DFT results

[r²SCAN] CoO(OH) (cobalt(III) oxyhydroxide) (C2/m): theoretical density = 5.03 g/cc, energy above the convex hull of competing phases = -22 meV/atom, cohesive energy per atom = 4.43 eV per atom [experimental value: CoO(OH) (R-3m): density 4.6 g/cm³]
[r2SCAN+rVV10] K2NiF4-type MgK₂F₄: theoretical density = 2.93 g/cc, energy above the convex hull of competing phases = -1 meV/atom, cohesive energy per atom = 4.47 eV per atom [experimental value: density 2.88 g/cm³ (pycnometry)]
[r2SCAN+D4] N₂IO₆Br (C2): theoretical density = 2.92 g/cc, energy above the convex hull of competing phases = 46 meV/atom
[PBE] BiI₃ (bismuth(III) iodide) (R3̄c): theoretical density = 5.47 g/cc, energy above the convex hull of competing phases = 78 meV/atom, cohesive energy per atom = 2.02 eV per atom [experimental value: BiI3 (R-3): cohesive energy 1.62 eV per atom (heats of formation); BiI3 (hexagonal, R-3): density 5.778 g/cm³ (288 K)]
[r2SCAN+rVV10] Eu2SbI (R-3m): theoretical density = 6.35 g/cc, energy above the convex hull of competing phases = 3 meV/atom, cohesive energy per atom = 3.78 eV per atom, total density of states (TDOS) at EF = 0.21 per eV per atom
[PBE] BiTl₂Li₄Sb (R3̄m): theoretical density = 7.03 g/cc, energy above the convex hull of competing phases = 22 meV/atom, cohesive energy per atom = 2.36 eV per atom, total density of states (TDOS) at EF = 0.002 per eV per atom
[r²SCAN] TmAg4Zn (Cmc21): theoretical density = 10.08 g/cc, energy above the convex hull of competing phases = 15 meV/atom, total density of states (TDOS) at EF = 0.46 per eV per atom
[r2SCAN+U+rVV10] KNiCl3 (Pnma): theoretical density = 3.11 g/cc, energy above the convex hull of competing phases = 32 meV/atom
[r²SCAN] ScVNi2Sb2 (R3m): theoretical density = 7.08 g/cc, cohesive energy per atom = 4.44 eV per atom, total density of states (TDOS) at EF = 0.437 per eV per atom
[r²SCAN] NiTeSe (P2₁/c): theoretical density = 6.97 g/cc, energy above the convex hull of competing phases = 6 meV/atom, cohesive energy per atom = 3.42 eV per atom, total density of states (TDOS) at EF = 0.45 per eV per atom [experimental value: NiTeSe (kitkaite, P-3m1): density 7.22 g/cm³ (calculated from X-ray cell)]
[LDA] ScNbCo4 (F-43m): theoretical density = 8.55 g/cc, total density of states (TDOS) at EF = 1.23 per eV per atom
[r²SCAN] CrBaHO₂ (Ama2): theoretical density = 5.71 g/cc, cohesive energy per atom = 4.79 eV per atom
[PBE] AlCu₂ScLi₂ (P3m1), without spin polarization: theoretical density = 3.74 g/cc, cohesive energy per atom = 3.22 eV per atom, total density of states (TDOS) at EF = 0.48 per eV per atom
[r2SCAN+rVV10] MnCo₂F₆ (Immm): theoretical density = 5.04 g/cc, energy above the convex hull of competing phases = 29 meV/atom, cohesive energy per atom = 4.53 eV per atom
[r²SCAN] MoCoBa₂O₆ (Fm3̄m): theoretical density = 6.62 g/cc, cohesive energy per atom = 5.66 eV per atom
[r²SCAN] A-site-ordered spinel Cr₄InCuSe₈: theoretical density = 5.62 g/cc, energy above the convex hull of competing phases = -30 meV/atom, cohesive energy per atom = 3.68 eV per atom
[r2SCAN+rVV10] Si₉Sb (P3̄m1): theoretical density = 2.88 g/cc, energy above the convex hull of competing phases = 32 meV/atom, cohesive energy per atom = 4.58 eV per atom
[PBE] Mg₉CuO₁₀ (P3̄m1): theoretical density = 3.66 g/cc, energy above the convex hull of competing phases = 41 meV/atom, cohesive energy per atom = 4.84 eV per atom, total density of states (TDOS) at EF = 0.16 per eV per atom
[PBE] PbI₂ (lead diiodide) (R3̄m): theoretical density = 5.15 g/cc, energy above the convex hull of competing phases = -674 meV/atom, cohesive energy per atom = 2.53 eV per atom [experimental value: PbI2 (P-3m1): density 6.2 g/cm³ (300 K), cohesive energy 139.7 kcal/mol]
[r²SCAN] Gd7Lu2O3N7 (R3m): theoretical density = 9.46 g/cc, energy above the convex hull of competing phases = 54 meV/atom, cohesive energy per atom = 6.45 eV per atom
[r2SCAN+rVV10] InI (Pm-3m): theoretical density = 5.57 g/cc, energy above the convex hull of competing phases = 60 meV/atom, cohesive energy per atom = 2.51 eV per atom [experimental value: InI (Cmcm): cohesive energy 2.35 eV per atom; InI (phase not stated): density 5.32 g/cm³ (orthorhombic)]
[r²SCAN] Li2CdPb (F-43m): theoretical density = 6.69 g/cc, energy above the convex hull of competing phases = 3 meV/atom, cohesive energy per atom = 2.06 eV per atom, total density of states (TDOS) at EF = 0.11 per eV per atom
[r2SCAN+U] CoHgCsF₆ (I4̄m2): theoretical density = 5.39 g/cc, energy above the convex hull of competing phases = 82 meV/atom
[r²SCAN] W₂GdN₄ (Pmm2): theoretical density = 11.08 g/cc, energy above the convex hull of competing phases = -71 meV/atom, cohesive energy per atom = 6.62 eV per atom, total density of states (TDOS) at EF = 0.27 per eV per atom
[r2SCAN+rVV10] CrMnOCl₅ (P1): theoretical density = 3.04 g/cc, cohesive energy per atom = 3.54 eV per atom
[r²SCAN] MoTa₃B₈ (Fmmm): theoretical density = 11.13 g/cc, energy above the convex hull of competing phases = 97 meV/atom, cohesive energy per atom = 7.17 eV per atom, total density of states (TDOS) at EF = 0.28 per eV per atom
[r²SCAN] Cd₃Tl₄F₁₂ (R3̄m): theoretical density = 6.73 g/cc, energy above the convex hull of competing phases = 33 meV/atom, cohesive energy per atom = 3.36 eV per atom
[r²SCAN] Ta₂La₃N₆ (I4/mmm): theoretical density = 8.57 g/cc, energy above the convex hull of competing phases = -154 meV/atom, cohesive energy per atom = 6.77 eV per atom, total density of states (TDOS) at EF = 0.16 per eV per atom
[r²SCAN] MnScH₈ (I4̄), without spin polarization: theoretical density = 2.54 g/cc, cohesive energy per atom = 2.74 eV per atom
[r²SCAN] Li2ZnSiS4 (I-42m): theoretical density = 2.56 g/cc, cohesive energy per atom = 3.79 eV per atom
[r²SCAN] WTaB₂ (Amm2): theoretical density = 14.91 g/cc, energy above the convex hull of competing phases = -15 meV/atom, cohesive energy per atom = 7.72 eV per atom, total density of states (TDOS) at EF = 0.33 per eV per atom
[r²SCAN] Li2MgGa (F-43m): theoretical density = 2.62 g/cc, energy above the convex hull of competing phases = 6 meV/atom, cohesive energy per atom = 2.18 eV per atom, total density of states (TDOS) at EF = 0.28 per eV per atom